First-principles data

rev-vdW-DF2//r2SCAN+rVV10 run on HNEtMe adsorbed on α-cristobalite SiO2(101) with 4.9 single silanols per nm², coverage 0.61 per nm², reacted: C3H10N (with H from the surface, unbound) (remark: the same calculation in r2SCAN+rVV10 missed its lab check; other products may be lower) finished: reactive adsorption energy from the gas (negative if exothermic) = -1.01 eV
HSE06-D3//r2SCAN+rVV10 run on CF2 adsorbed on fluorinated bixbyite Y2O3(111), with 3.1 bridging F per nm², coverage 0.52 per nm², reacted: split into CF (on O and Y) and F (on Y), 1 C-F bond opened (remark: not checked against measurements; other products may be lower) finished: reactive adsorption energy from the gas (negative if exothermic) = -3.28 eV
RPBE-D3//r2SCAN+rVV10 run on SiCl4 adsorbed at the bare (001) face of monoclinic ZrO2, coverage 0.93 per nm², reacted: split into SiCl3 (on O and Zr) and Cl (on Zr), 1 Si-Cl bond opened (remark: not checked against measurements; the surface is metastable, as it has a lower form; other products may be lower) finished: reactive adsorption energy from the gas (negative if exothermic) = -2.54 eV
r2SCAN+rVV10 run on MoCl5 adsorbed on the bare (110) facet of W, coverage 0.88 per nm², reacted: split into MoCl2 (on W) and 3 × Cl (on W), 3 Mo-Cl bonds opened (remark: this method missed its lab check; other products may be lower) finished: reactive adsorption energy from the gas (negative if exothermic) = -9.06 eV
HSE06-D3//r2SCAN+rVV10 run on ZrCp(NMe2)3 adsorbed on β-Si3N4(0001) with 6.0 OH and 6.0 NH per nm², coverage 0.67 per nm², reacted: ZrC11H24N3 (with H from the surface, on O) (remark: not checked against measurements; the surface is metastable, as it has a lower form; other products may be lower) finished: reactive adsorption energy from the gas (negative if exothermic) = -1.59 eV
rev-vdW-DF2//r2SCAN+rVV10 run on ZnEt2 adsorbed on bare wurtzite ZnO(10-10), coverage 0.54 per nm², reacted: split into ZnC2H5 (on O) and C2H5 (on Zn), 1 Zn-C bond opened (remark: not checked against measurements; other products may be lower) finished: reactive adsorption energy from the gas (negative if exothermic) = -1.47 eV
rev-vdW-DF2//r2SCAN+rVV10 run on AlEt3 adsorbed on bare α-Al2O3(0001), coverage 0.73 per nm², reacted: split into AlC2H5 (on O) and 2 × C2H5 (on Al), 2 Al-C bonds opened (remark: not checked against measurements; counts from the monomer, though the vapour can be largely dimers; other products may be lower) finished: reactive adsorption energy from the gas (negative if exothermic) = -4.32 eV
rev-vdW-DF2 run on Mo(NtBu)2(NMe2)2 adsorbed on bare RuO2(110), coverage 0.85 per nm², reacted: split into MoC10H24N3 (on O and Ru) and C2H6N (on Ru), 1 Mo-N bond opened (remark: the same calculation in r2SCAN+rVV10 missed its lab check; other products may be lower) finished: reactive adsorption energy from the gas (negative if exothermic) = -3.33 eV
ωB97M-V//r2SCAN+rVV10 run on SiCl4 adsorbed on hydroxylated monoclinic HfO2(-111), with 2.3 terminal OH, 2.3 bridging OH and 2.3 H2O per nm², coverage 0.76 per nm², reacted: split into SiCl3 (on Hf and O) and Cl (unbound), 1 Si-Cl bond opened (remark: not checked against measurements; other products may be lower) finished: reactive adsorption energy from the gas (negative if exothermic) = -2.46 eV
HSE06-D3//r2SCAN+rVV10 run on SiMe3(NMe2) adsorbed on bare GaN(10-10), coverage 1.01 per nm², reacted: split into SiC4H12N (on Ga and N) and CH3 (on Ga), 1 Si-C bond opened (remark: not checked against measurements; other products may be lower) finished: reactive adsorption energy from the gas (negative if exothermic) = -3.81 eV
rev-vdW-DF2 run on InCl3 adsorbed on Ru(0001), with a quarter layer of O in hcp hollows (2×2), coverage 0.99 per nm², reacted: split into In (on Ru) and 3 × Cl (on Ru), 3 In-Cl bonds opened (remark: not checked against measurements; counts from the monomer, though the vapour can be largely dimers; other products may be lower) finished: reactive adsorption energy from the gas (negative if exothermic) = -3.31 eV
ωB97M-V//r2SCAN+rVV10 run on Pt(MeCp)Me3 adsorbed on bare Si0.5Ge0.5(100), with buckled dimers (p(2×2)), coverage 0.82 per nm², reacted: split into PtC8H13 (on Ge and Si) and CH3 (on Si), 4 Pt-C bonds opened (remark: the same calculation in r2SCAN+rVV10 missed its lab check; one random arrangement of the alloy; other products may be lower) finished: reactive adsorption energy from the gas (negative if exothermic) = -2.73 eV
RPBE-D3//r2SCAN+rVV10 run on GeH4 adsorbed on bare Si(100), with buckled dimers (p(2×2)), coverage 0.85 per nm², reacted: split into GeH3 (on Si) and H (on Si), 1 Ge-H bond opened (remark: the same calculation in r2SCAN+rVV10 missed its lab check; other products may be lower) finished: reactive adsorption energy from the gas (negative if exothermic) = -1.81 eV
rev-vdW-DF2//r2SCAN+rVV10 run on adsorbed RuO4 on a-Si2N2O with coverages of 1.7 nm⁻² NH2, 3.4 nm⁻² OH and 3.4 nm⁻² NH, coverage 0.85 per nm², reacted: RuNO4H2 (with NH2 from the surface, on Si) (remark: not checked against measurements; one small patch, and a learned potential made the glass; the surface is metastable, as it has a lower form; other products may be lower) finished: reactive adsorption energy from the gas (negative if exothermic) = -0.22 eV
rev-vdW-DF2//r2SCAN+rVV10 run on ZnMe2 adsorbed on bare β-Ga2O3(010), coverage 0.73 per nm², reacted: split into ZnCH3 (on O) and CH3 (on Ga), 1 Zn-C bond opened (remark: not checked against measurements; the surface is metastable, as it has a lower form; other products may be lower) finished: reactive adsorption energy from the gas (negative if exothermic) = -2.63 eV
r2SCAN+rVV10 run on tricarbonyl(1,3-cyclohexadiene)ruthenium adsorbed on bare β-Mo2N(001), coverage 0.69 per nm², reacted: split into RuC8H8O2 (on Mo and N) and CO (on Mo), 1 Ru-C bond opened (remark: this method missed its lab check; the surface is metastable, as it has a lower form; other products may be lower) finished: reactive adsorption energy from the gas (negative if exothermic) = -4.39 eV
vdW-DF2 run on CF3COOH adsorption on TiN(111) carrying a complete O overlayer in the positions of the next N plane, coverage 1.08 per nm², reacted: split into C2O2F3 (on Ti) and H (on O), 1 O-H bond opened (remark: not checked against measurements; an idealized termination; other products may be lower) finished: reactive adsorption energy from the gas (negative if exothermic) = -1.73 eV
HSE06-D3//r2SCAN+rVV10 run on Si(OEt)4 adsorbed on bare rutile SnO2(110), coverage 0.78 per nm², reacted: split into SiC6H15O3 (on O and Sn) and C2H5O (on Sn), 1 Si-O bond opened (remark: not checked against measurements; depends on the slab's thickness; other products may be lower) finished: reactive adsorption energy from the gas (negative if exothermic) = -3.73 eV
r2SCAN+rVV10 run on Si2H6 adsorbed on the bare (110) facet of Ta, coverage 0.81 per nm², reacted: split into Si2H2 (on Ta) and 4 × H (on Ta), 4 Si-H bonds opened (remark: this method missed its lab check) finished: reactive adsorption energy from the gas (negative if exothermic) = -7.57 eV
HSE06-D3//r2SCAN+rVV10 run on hexafluorobutadiene adsorbed on bare anatase TiO2(101), coverage 0.86 per nm², reacted: 2 of its F on 1 Ti, rearranged, and in the adsorbate 1 C-C bond formed (remark: not checked against measurements; other products may be lower) finished: reactive adsorption energy from the gas (negative if exothermic) = -1.07 eV
rev-vdW-DF2 run on SiH(NMe2)3 adsorbed on bare Rh(111), coverage 1.01 per nm², reacted: split into SiC6H18N3 (on Rh) and H (on Rh), 1 Si-H bond opened (remark: the same calculation in r2SCAN+rVV10 missed its lab check; other products may be lower) finished: reactive adsorption energy from the gas (negative if exothermic) = -3.15 eV
ωB97M-V//r2SCAN+rVV10 run on SiCl4 adsorbed on the hydroxylated bixbyite In2O3 (111) surface (3.4 bridging OH nm⁻²), coverage 0.56 per nm², reacted: split into SiCl3 (on O) and Cl (on In), 1 Si-Cl bond opened (remark: not checked against measurements; other products may be lower) finished: reactive adsorption energy from the gas (negative if exothermic) = -2.98 eV
rev-vdW-DF2//r2SCAN+rVV10 run on GaMe3 adsorbed on amorphous InGaZnO4 with 6.9 OH per nm², coverage 0.86 per nm², reacted: split into GaC2H6 (on O) and CH3 (on Ga), 1 Ga-C bond opened (remark: not checked against measurements; one small patch, and a learned potential made the glass; the surface is metastable, as it has a lower form; other products may be lower) finished: reactive adsorption energy from the gas (negative if exothermic) = -1.84 eV
r2SCAN+rVV10 run on trimethylaluminium on clean Cu2O(111), coverage 0.81 per nm², reacted: split into AlCH3 (on O), CH3 (on O) and CuCH3O (with CuO from the surface, unbound), 2 Al-C bonds opened (remark: not checked against measurements; counts from the monomer, though the vapour can be largely dimers; other products may be lower) finished: reactive adsorption energy from the gas (negative if exothermic) = -4.03 eV